Calculated properties

crystal & symmetry & case & functional & remark & result \\
\hline
the aqueous conversion of [In(SO4)(OH)(H2O)4] (octahedral, singlet, ligand bound by 1 sulfuryl O) to [In(SO4)(OH)(H2O)5] (pentagonal bipyramidal, singlet, ligand bound by 1 sulfuryl O) & - & balanced by liquid water; ligand, in any protonation state: sulfate & ωB97M-V/SMD//B3LYP-D4 with 12 explicit outer waters and a learned potential's vibrations & not checked against measurements; unsure by about 10 kJ/mol & standard Gibbs free energy change at 25 °C 26.0 kJ mol⁻¹ \\
the reaction CH2CH* → CH2C* + H* on Mo(321) & - & - & rev-vdW-DF2 & this method missed its lab check & barrier height from the adsorbed reactant to the transition state 0.39 eV \\
H-free amorphous silicon oxycarbide with 9 at.% C (Si$_{42}$C$_{10}$O$_{64}$ model) & - & one CO2 molecule, passing through a ring of 6 Si, 2 C and 4 O at one cell's bottleneck, centered 1.61 Å from the nearest atom of the glass before gas insertion, closest approach O to O 2.32 Å & r²SCAN+rVV10 & the glass is a bond-switching model; for the intact gas, which may also react with the glass & site-to-site jump distance across the barrier 8.1 Å; maximum host-atom displacement between the endpoints of the migration step 0.1 Å; single-hop migration barrier from the shallower site (coarser settings) 3.32 eV; saddle-point energy of that single hop relative to its lower-energy endpoint (lower-precision settings) 3.44 eV \\
selenium–thallium neutral-atom pair in isolation & - & head-on impact, CM-frame energies, lowest electronic state obtained & scalar-relativistic CCSD(T) & not checked against measurements; lacks spin-orbit coupling, which matters here & closest-approach distance at 1 eV 1.936 Å; closest-approach distance at 3 eV 1.850 Å; closest-approach distance at 10 eV 1.677 Å; closest-approach distance at 30 eV 1.457 Å; closest-approach distance at 100 eV 1.186 Å \\
a-InGaZnO (In:Ga:Zn = 1:3:6) & - & O atom (bonded to 2 In and 1 Zn; 3.96 Å from the defect) at an O vacancy holding two H (charge +2; as one H on metal and a hydroxyl; the missing O was bonded to 1 In, 1 Ga and 1 Zn; nearest metals Ga at 2.1 Å, Zn at 2.5 Å, In at 2.7 Å, Zn at 3.3 Å and Ga at 3.5 Å) & LAK on r²SCAN geometries & such values missed their lab check; a learned potential made the glass & C_Q (e²qQ/h) of ¹⁷O 4.54 MHz \\
alpha-quartz SiO2 & P3221 & Pt on Si's site, charge +1, spin 1/2, about C2 symmetry, nucleus: Si with 4 O at 1.59 to 1.68 Å, 3.13 Å from the atom with the most spin, mean of 2 alike & DD-PBE0 on HSE06 geometries & the ground state is unsure; the isotropic part lacks core polarization & ²⁹Si isotropic hyperfine coupling constant 2.46 MHz; ²⁹Si anisotropic HFCC A$_{aniso}$ (A∥ = A$_{iso}$ + 2A_aniso) -0.17 MHz \\
HCl on fluorinated α-Al$_{2}$O$_{3}$(0001), terminal F density 5.1 nm⁻², bridging F density 5.1 nm⁻² & - & 0.73 intact molecules per nm² & ωB97M-V//r²SCAN+rVV10 & not checked against measurements & adsorbate binding energy E$_{b}$ (more negative = stronger binding) -0.37 eV \\
CH3OH adsorbed on Ir(211) precovered with 1.6 hfac per nm² & - & 1.82 nm² cell, hfac: hexafluoroacetylacetonate & optB88-vdW//rev-vdW-DF2 & the same calculation in rev-vdW-DF2 missed its lab check on clean surfaces; the clean surface's cell may differ in width & change in adsorption energy relative to the clean surface (positive = weaker binding) -0.40 eV \\